Calculations on the ligand transfer F* + Hhfac → hfac* + HF, which hands hfac to a top Al atom (originally bonded to 2 O and 2 F) on fluorinated α-Al2O3(0001), with 10.2 F per nm² (1.37 nm² cell) with rev-vdW-DF2//r²SCAN+rVV10 (remark: r2SCAN+rVV10 missed its lab check on barriers; a more strongly bound state lies off this path; the starting site has a lower form) yield an effective activation energy Ea,eff (largest uphill climb from any state to a later one, desorption included) of 0.72 eV.
Calculations on oxygen in-diffusion at the stepped Ru(10-15) surface (O_ads → O_sub for the weakest-bound of 15 adatoms per cell (14.8 atoms nm⁻²), minimum-energy sites, subsurface site taken within the first 2.15 Å, coadsorbates staying on the surface) with r²SCAN+rVV10 on rescaled rev-vdW-DF2 geometries (remark: not checked against measurements; the highest saddle may be that of a move along the surface) yield an overall electronic energy barrier (w/o ZPVE) of 2.39 eV.